DFT results

| crystal | space group | system | theory | remark | result |
|---|---|---|---|---|---|
| GePb$_{3}$SSe$_{3}$ | Cm, #8 | same cell size and shape as Pb$_{3}$SnSSe$_{3}$ | RS-DDH+SOC | - | computed smallest direct gap 0.684 eV |
| Heusler Co$_{2}$MnSn | - | (001) in-plane biaxial strain of -3% | PBEsol+SOC | - | computed band gap 0.00 eV |
| C$_{2}$GaInMn$_{6}$ | Fm$\bar{3}$m, #225 | under uniaxial strain of +2% in the [001] direction | HISS | - | computed band gap 0.00 eV |
| F$_{6}$LiRhSr | P312, #149 | - | r2SCAN-L | doubtful | hole mass (harmonic mean over directions) 7.720 m_e |